DFT results

Compound	Space group	Method	Remark	Result
W3VCrN5	R3m	HSE12s	not the ground state	computed band-gap energy 0.0 eV
Ga1 Hg1 Ir2	#225	vdW-DF-cx	without LO-TO splitting	highest optical phonon frequency at Γ 182 cm^-1